Crystal	System	Method	Remark	Result
gaseous SnClI2	name: chlorodiiodotin	CCSD(T)//ωB97X-D3(BJ)	not checked against measurements	vertical ionization energy 8.51 eV; adiabatic ionisation energy 7.91 eV; electron affinity (adiabatic) 3.97 eV
the gas-phase dissociation SiMe2(NCO)⁺ → SiMe(NCO)⁺ + CH3	-	ωB97M-V//ωB97X-D3(BJ)	not checked against measurements	dissociation energy at 0 K 4.23 eV